- MoSi2-type TaNi2 (001)/cubic BAs (100) interface: r2SCAN+rVV10 with HSE06 band edges (remark: this method failed a lab check: a barrier's change between two metals on one substrate) n-type SBH 1.25 eV, p-type SBH 0.503 eV
- Fm-3m AcH2(110) on Pm-3m KZnF3(110): r2SCAN+rVV10 with HSE06 band edges (remark: this method failed a lab check: a barrier's change between two metals on one substrate) n-type SBH 0.768 eV, p-type SBH 5.61 eV
- P63/m Ti3Se4(10-10) on Fm-3m NaBr(110), fit 2: r2SCAN+rVV10 with HSE06 band edges (remark: this method failed a lab check: a barrier's change between two metals on one substrate) n-type SBH 1.09 eV, p-type SBH 4.25 eV
- Fd-3m Pd13Te3(100) on Fmmm Rb2P3(011): r2SCAN+rVV10 with HSE06 band edges (remark: this method failed a lab check: a barrier's change between two metals on one substrate) n-type SBH 0.767 eV, p-type SBH 0.589 eV
- Mo(110) on Y2SiO5(001) (X2 oxyorthosilicate structure): r2SCAN+rVV10 with HSE06 band edges n-type SBH 2.98 eV
- cubic TiN (100)/cubic GaSb (110) interface, coincidence cell 2: r2SCAN+rVV10 with HSE06 band edges (remark: this method failed a lab check: a barrier's change between two metals on one substrate) n-type SBH 0.733 eV, p-type SBH -0.119 eV
- rhombohedral MoB2 (01-12)/cubic BaSnO3 (100) interface: r2SCAN+rVV10 with HSE06 band edges (remark: this method failed a lab check: a barrier's change between two metals on one substrate) n-type SBH -0.195 eV, p-type SBH 2.78 eV
- Ru–Cd2SeTe (110) interface: r2SCAN with HSE06 band edges (remark: this method failed a lab check: a barrier's change between two contacts on one III–V crystal; this method failed a lab check: a barrier's change between two nitrides or other such compounds on Si or Ge) n-type SBH -0.108 eV, p-type SBH 1.20 eV
- Au (111) in contact with Pb-terminated PbTiO3 (100): r2SCAN+rVV10 with HSE06 band edges n-type SBH 2.11 eV
- Zn (0001) in contact with CaWO4 (001): r2SCAN+rVV10 with HSE06 band edges n-type SBH 1.06 eV
- Ru2Si–BP (110) interface: r2SCAN with HSE06 band edges (remark: this method failed a lab check: a barrier's change between two contacts on one III–V crystal; this method failed a lab check: a barrier's change between two nitrides or other such compounds on Si or Ge) n-type SBH 1.37 eV, p-type SBH 0.579 eV
- cubic Fe4N (100)/tetragonal ZnSiAs2 (100) interface, coincidence cell 2: r2SCAN+rVV10 with HSE06 band edges (remark: this method failed a lab check: a barrier's change between two metals on one substrate) n-type SBH 1.36 eV, p-type SBH 0.333 eV